First-principles data

With r2SCAN+rVV10, we obtain for an N atom (in H3N2; bonded to H and N, and to Ga of the surface; accepting an H bond from N) of the adsorbed product of the step NH2* + N2H4 → NHNH2* + NH3 on GaN(10-10), with one NH2 on each top Ga and one H on each top N (coverage 1.01 per nm²) (remark: the product may have lower forms) a N–H bond length of 1.02 Å, a d(N–N) of 1.44 Å, a N–Ga bond length to the surface of 1.89 Å, a H···A contact length of the accepted hydrogen bond (D = N) of 2.13 Å and a vertical position with respect to the top non-H surface atom prior to adsorption of 0.1 Å.
With r2SCAN+rVV10, we obtain for an N atom (bonded to 2 H and C, and to Hf of the surface; donating an H bond to O) of intact adsorbed aniline on surface-fluorinated monoclinic HfO2(001) bearing 7.6 bridging fluorine atoms per square nanometer (adsorbate coverage of 0.95 per nm²) (remark: one of several forms of this termination; the surface is metastable, as it has a lower form) a N–H bond length of 1.02 Å, a N–C bond length of 1.44 Å, a N–Hf bond length to the surface of 2.39 Å, a r(H···O) as hydrogen-bond donor of 2.25 Å and a vertical position with respect to the top non-H surface atom prior to adsorption of 1.1 Å.
Calculations on a surface N atom (bonded to H and Si, and to Zr of the adsorbate; accepting an H bond from N, donating an H bond to N; 0.1 Å above the adsorbate-free surface's top heavy atom) beside the adsorbed product of the step N-H* + Zr(NEtMe)4 → N-Zr(NEtMe)3* + HNEtMe on β-Si3N4 (0001) facet functionalized with NH2 at 6.0/nm² and NH at 6.0/nm² (adsorbate coverage of 0.67 per nm²) with r2SCAN+rVV10 (remark: the product may have lower forms) yield a N–H bond length of 1.01 Å, a N–Si bond length of 1.71 Å, a surface–adsorbate N–Zr bond length of 2.13 Å, a H···A contact length of the accepted hydrogen bond (D = N) of 2.25 Å and a r(H···N) as hydrogen-bond donor of 2.33 Å.
With r2SCAN+rVV10, we obtain for an N atom (in C8H21N2Si; bonded to H, C and Si, and to Si of the surface) of reacted SiH2(NHtBu)2 (split into C8H21N2Si (on Si) and H (on Si)) on clean Si(100)-p(2×2) with buckled dimers (adsorbate coverage of 0.42 per nm²) (remark: other products may be lower) a N–H bond length of 1.03 Å, a N–C bond length of 1.53 Å, a N–Si bond length of 1.88 Å, a N–Si bond length to the surface of 1.95 Å and a vertical position with respect to the top non-H surface atom prior to adsorption of 1.5 Å.